Simulation summary

orthorhombic RuSi2 (space group Cmce, #64); derived from AMSET without the carriers' screening of phonons (r2SCAN's bands fitted to HSE06's, with spin-orbit coupling), and from the phonons' Boltzmann equation (r2SCAN); peak dimensionless figure of merit for electron carriers at 300 K with the calculated phonon thermal conductivity κ_ph: 0.0227
stannite Cu2ZnSiTe4 (space group I-42m, #121); derived from AMSET without the carriers' screening of phonons (r2SCAN's bands fitted to HSE06's, with spin-orbit coupling), and from the phonons' Boltzmann equation (r2SCAN+rVV10); peak dimensionless figure of merit for electron carriers at 300 K with the calculated phonon thermal conductivity κ_ph: 0.0479
orthorhombic KSb3O4Cl2 (space group Amm2, #38); derived from AMSET without the carriers' screening of phonons (r2SCAN's bands fitted to HSE06's, with spin-orbit coupling), and from the phonons' Boltzmann equation (r2SCAN+rVV10); peak dimensionless figure of merit for electron carriers at 300 K with the calculated phonon thermal conductivity κ_ph: 0.0259
orthorhombic Mo2TeSe3 (space group Pbcm, #57), temperature: 300; derived from AMSET without the carriers' screening of phonons (r2SCAN's bands fitted to HSE06's, with spin-orbit coupling), and from the phonons' Boltzmann equation (r2SCAN+rVV10); peak dimensionless figure of merit for electron carriers at 300 K with the calculated phonon thermal conductivity κ_ph: 0.065
tetragonal Cd4TeS3 (space group I-42m, #121), temperature: 300; derived from AMSET without the carriers' screening of phonons (r2SCAN's bands fitted to HSE06's, with spin-orbit coupling), and from the phonons' Boltzmann equation (r2SCAN+rVV10); peak dimensionless figure of merit for electron carriers at 300 K with the calculated phonon thermal conductivity κ_ph: 0.0156
monoclinic Bi2ScS4Cl (space group C2/m, #12); derived from AMSET without the carriers' screening of phonons (r2SCAN's bands fitted to HSE06's, with spin-orbit coupling), and from the phonons' Boltzmann equation (r2SCAN+rVV10); peak dimensionless figure of merit for electron carriers at 300 K with the calculated phonon thermal conductivity κ_ph: 0.0309
α-germanium(II) selenide; derived from AMSET without the carriers' screening of phonons (r2SCAN's bands fitted to HSE06's, with spin-orbit coupling), and from the phonons' Boltzmann equation (r2SCAN+D4); peak dimensionless figure of merit for electron carriers at 300 K with the calculated phonon thermal conductivity κ_ph: 0.185
orthorhombic ZnAl2GeN4 (space group Pmn2_1, #31), temperature: 300, bands: hse06, carriers: electrons, doping: 19; derived from AMSET without the carriers' screening of phonons (r2SCAN's bands fitted to HSE06's, with spin-orbit coupling), and from the phonons' Boltzmann equation (r2SCAN); peak dimensionless figure of merit for electron carriers at 300 K with the calculated phonon thermal conductivity κ_ph: 0.0021
monoclinic OsSbTe (space group P2_1/c, #14); derived from AMSET without the carriers' screening of phonons (r2SCAN's bands fitted to HSE06's, with spin-orbit coupling), and from the phonons' Boltzmann equation (r2SCAN+rVV10); peak dimensionless figure of merit for electron carriers at 300 K with the calculated phonon thermal conductivity κ_ph: 0.0078
Cd2OS (space group I-42d); derived from AMSET without the carriers' screening of phonons (r2SCAN's bands fitted to HSE06's, with spin-orbit coupling), and from the phonons' Boltzmann equation (r2SCAN); peak dimensionless figure of merit for electron carriers at 300 K with the calculated phonon thermal conductivity κ_ph: 0.0129
monoclinic Mg2ZnTe3 (space group Cc, #9); derived from AMSET without the carriers' screening of phonons (r2SCAN's bands fitted to HSE06's, with spin-orbit coupling), and from the phonons' Boltzmann equation (r2SCAN+rVV10); peak dimensionless figure of merit for electron carriers at 300 K with the calculated phonon thermal conductivity κ_ph: 0.0084
orthorhombic CaB2C6 (space group Fmm2, #42); derived from AMSET without the carriers' screening of phonons (r2SCAN's bands fitted to HSE06's, with spin-orbit coupling), and from the phonons' Boltzmann equation (r2SCAN+rVV10); peak dimensionless figure of merit for electron carriers at 300 K with the calculated phonon thermal conductivity κ_ph: 0.0069
arsenopyrite-type RuSbTe (space group P21/c); derived from AMSET without the carriers' screening of phonons (r2SCAN's bands fitted to HSE06's, with spin-orbit coupling), and from the phonons' Boltzmann equation (r2SCAN+rVV10); peak dimensionless figure of merit for electron carriers at 300 K with the calculated phonon thermal conductivity κ_ph: 0.0358
rhombohedral Mg3HgTe4 (space group R3m, #160), temperature: 300; derived from AMSET without the carriers' screening of phonons (r2SCAN's bands fitted to HSE06's, with spin-orbit coupling), and from the phonons' Boltzmann equation (r2SCAN+rVV10); peak dimensionless figure of merit for electron carriers at 300 K with the calculated phonon thermal conductivity κ_ph: 0.0288
rhombohedral BiScS3 (space group R3c, #161); derived from AMSET without the carriers' screening of phonons (r2SCAN's bands fitted to HSE06's, with spin-orbit coupling), and from the phonons' Boltzmann equation (r2SCAN+rVV10); peak dimensionless figure of merit for electron carriers at 300 K with the calculated phonon thermal conductivity κ_ph: 0.0303
kesterite-type Ag2ZnGeS4; derived from AMSET without the carriers' screening of phonons (r2SCAN's bands fitted to HSE06's, with spin-orbit coupling), and from the phonons' Boltzmann equation (r2SCAN+rVV10); peak dimensionless figure of merit for electron carriers at 300 K with the calculated phonon thermal conductivity κ_ph: 0.121